Simulation summary

Task: estimate the HSE06 result for MgZnTeSe in #160.
Answer: theoretical Eg^dir 2.54 eV and theoretical E_gap with SO coupling 2.25 eV

Q: What does r2SCAN give for PdCrTiO6 in P42nm?
A: The formation energy from the elements is -1.97 eV atom⁻¹.

Task: estimate the r2SCAN result for the (103) surface plane of SrAg2Ge2 in #139.
Answer: work function Φ 3.78 eV

Task: estimate the r2SCAN+rVV10 result for RbLi2Sb in Pmmn.
Answer: bulk modulus B0 18 GPa